Computed values

compound, system, theory, remark, highest harmonic wavenumber of H [cm-1], Bader charge of H [e]
H_O in a-InGaZnO4 (cooling rate 270 K/ps), "Ga–H–Zn bridge in charge state +1, Ga–H 1.62 Å, H–Zn 1.84 Å, min. H···O separation 2.54 Å", DFT-r2SCAN, a learned potential made the glass; this method's wavenumbers just missed their lab check, 1698, -0.43